Computed values

According to HSE06 ΔSCF on r²SCAN+rVV10 geometries, a W atom (in Cl4W; bonded to 4 Cl, and to 2 O of the surface) of the adsorbed product of the step O-H* + WCl5 → O-WCl4* + HCl on surface-hydroxylated m-HfO₂(1̄11) (2.3 OH_t and 2.3 OH_br per nm²) (coverage 0.76 per nm²) (remark: its lab check passed, but had no case like this; its calibration, in a metal, may not carry over; the product may have lower forms; about the mean of a spin-split line; less sure for a transition metal in a compound) has a W 4f7/2 binding energy (referenced to the vacuum level of the adsorbate-free surface, calibrated to one measured line) of 39.84 eV. At the PBEsol ΔSCF on r²SCAN+rVV10 geometries level, a W atom (in F5W; bonded to 5 F, and to O of the surface) of the adsorbed product of the step O-H* + WF6 → O-WF5* + HF on hydroxylated β-Ga₂O₃(010) surface with 5.8 terminal and 5.8 bridging OH groups per nm² (coverage 0.73 per nm²) (remark: its lab check passed, but had no case like this; its calibration, in a metal, may not carry over; the product may have lower forms; less sure, as electrons probably drifted into a level that the hole pulls down; functionals disagree widely; less sure for a transition metal in a compound) shows a W 4f7/2 binding energy (referenced to the vacuum level of the adsorbate-free surface, calibrated to one measured line) of 41.83 eV.